Computed values

| Compound | Space group | observed | Method | Remark | Formation energy [eV/atom] |
|---|---|---|---|---|---|
| ottemannite Sn$_{2}$S$_{3}$ | Pnma, No. 62 | formation enthalpy -63 kcal/mol (298 K) | B3LYP | it relaxed far from the starting structure | -0.40 |
| Cs$_{2}$SnI$_{6}$ | Fm$\bar{3}$m, No. 225 | - | BEEF-vdW | - | -0.97 |
| spinel Ag$_{2}$MoO$_{4}$ | - | formation enthalpy -840.6 kJ/mol, or -1.245 eV/atom (298.15 K) | r²SCAN | - | -1.30 |
| clathrate-I Ba$_{4}$Au$_{3}$Ge$_{20}$ | - | - | BEEF-vdW | - | -0.30 |